Calculated properties

Q: What does r²SCAN with HSE06 band edges give for PtSn2 on a Si (100) substrate (remark: this method failed its lab check)?
A: The n-type barrier height is 0.64 eV and the p-type barrier height is 0.47 eV.

Task: estimate the r²SCAN with HSE06 band edges result for largely disordered RuSr on amorphous Al2O3 (remark: a learned potential made the glass; doubtful).
Answer: p-type barrier height 5.06 eV

Q: What does r²SCAN with HSE06 band edges give for Dy on 3C-SiC(001) (remark: this method failed its lab check; 4f levels left out)?
A: The n-type barrier height is 0.38 eV and the p-type barrier height is 1.84 eV.

Task: estimate the r²SCAN+rVV10 result for Mg(OH)2 (0001) (P-3m1) grown on Al (111) (Fm-3m) (remark: an idealized interface; this method failed its lab check).
Answer: relaxed-ion inverse interface capacitance 4.5 m²/F and extra SiO₂-equivalent thickness with electronic and lattice screening 1.6 Å

Task: estimate the HSE06 result for P-doped type-B NiSi2/Si(111) interface (P on Si site) (1.95 x 10^14 cm^-2) (remark: a lone dopant may differ; an idealized interface; the same calculation in r2SCAN failed its lab check).
Answer: segregation energy relative to bulk silicon -0.58 eV, E_seg (relative to bulk NiSi2) -0.85 eV, transfer energy from bulk Si to bulk NiSi2 0.26 eV and electron barrier change due to interface doping, Φ_Bn(doped) − Φ_Bn(clean) -0.71 eV

Q: What does r²SCAN+rVV10 with HSE06 band edges give for Be(0001) on Al2O3(100) (β-gallia structure)?
A: The n-type barrier height is 4.02 eV.

Task: estimate the r²SCAN with HSE06 band edges result for a crystalline Hf3ScN4/a-Al2O3 stack (remark: a learned potential made the glass; doubtful).
Answer: p-type barrier height 5.351 eV

Q: What does r2SCAN give for largely disordered Tl3Ir on amorphous HfO2 with 4.5 O/nm² between them (remark: a learned potential made the glass; this method failed its lab check)?
A: The effective work function (EWF) is 4.979 eV.

Q: What does a dielectric-dependent hybrid + SOC give for LaAl0.75Y0.25O3/CaHf0.25Sn0.75O3 on SrTiO3(001) (remark: this method failed a lab check: barrier for electrons)?
A: The conduction band offset ΔE_c (positive if lower in LaAl0.75Y0.25O3) is -1.155 eV.

Q: What does HSE06 give for AgGaTe2 (110) (I-42d) with an AlSb (110) (F-43m) overlayer (remark: not checked against measurements)?
A: The valence band offset ΔE_v (positive if lower in AgGaTe2) is 0.20 eV and the conduction band offset ΔE_c (positive if lower in AgGaTe2) is 0.68 eV.

Task: estimate the r²SCAN+rVV10 result for GeTe (100) (Fm-3m) grown on GaS (0001) (P63/mmc).
Answer: interface separation energy 0.30 J m-2, minimum distance across the interface d_min 3.67 Å and interfacial dipole 0.03 eV

Task: estimate the r²SCAN with HSE06 band edges result for V on a N-terminated diamond (110) substrate (remark: this method failed its lab check).
Answer: n-type barrier height 2.80 eV and p-type barrier height 2.50 eV